Computed values

PET-OMAD-S (machine-learned potential) run on Pt4Zn3Ga3 [P2/m], +2.4% biaxial strain in the (001) plane finished: strain energy E_s = 10.80 meV per atom, avg. in-plane stress (+ = tension) = 4.266 GPa
MACE-MPA-0 (machine-learned potential) run on ZnSnO3 [C2/m], +0.75% shear strain between [100] and [010] finished: strain energy E_s = 0.145 meV per atom, τ = 0.486 GPa
PET-OMAD-S (machine-learned potential) run on Cd2CuO3 [Immm], +1% biaxial strain in the (100) plane, other dimensions held finished: strain energy E_s = 3.051 meV per atom, avg. in-plane stress (+ = tension) = 3.957 GPa
MACE-MPA-0 (machine-learned potential) run on Ta3Nb2C5 [C2/m], -1% biaxial strain in the (001) plane finished: strain energy E_s = 5.199 meV per atom, avg. in-plane stress (+ = tension) = -7.484 GPa
PET-OMat-S (machine-learned potential) run on InCrO3 [R3c], +2% biaxial strain in the (11-20) plane finished: strain energy E_s = 7.542 meV per atom, avg. in-plane stress (+ = tension) = 5.031 GPa
PET-OMAD-S (machine-learned potential) run on Ba2SnTiO6 [Amm2], +1.5% uniaxial strain along [001] finished: strain energy E_s = 1.752 meV per atom, axial stress under uniaxial loading (tensile positive) = 2.723 GPa
MACE-MPA-0 (machine-learned potential) run on HfMoN2 [P-6m2], +4.5% shear strain between [11-20] and [1-100] finished: strain energy E_s = -4.292 meV per atom, τ = -1.308 GPa
PET-MAD-S 1.6 (machine-learned potential) run on delta3-MoN, -3% uniaxial strain along [1-100] (remark: doubtful: the cells may differ in a second way, such as a distortion that only some of them made, so their differences needn't come from the stated change) finished: strain energy E_s = -1.169 meV per atom, axial stress under uniaxial loading (tensile positive) = -9.608 GPa
SevenNet-0 (machine-learned potential) run on MnBi2Te4, 2D slab, +1% biaxial strain in its plane finished: strain energy E_s = 1.050 meV per atom, average in-plane stress (tensile positive) = 0.711 N/m
MACE-MPA-0 (machine-learned potential) run on BaSr2Ru3O9 [P4/mmm], +0.8% biaxial strain in the (100) plane finished: strain energy E_s = 1.037 meV per atom, avg. in-plane stress (+ = tension) = 1.591 GPa
PET-OMat-S+D3(BJ) (machine-learned potential) run on Mo2SSe2Te [Pm], -2% uniaxial strain along [010] finished: strain energy E_s = 4.035 meV per atom, axial stress under uniaxial loading (tensile positive) = -3.256 GPa
rigid-ion Morse (force field) run on SnSiO4 [P21], -1% biaxial strain in the (010) plane (remark: doubtful: it relaxed to a cell whose proportions differ from the given one's by over 8%) finished: strain energy E_s = 0.444 meV per atom, avg. in-plane stress (+ = tension) = -0.514 GPa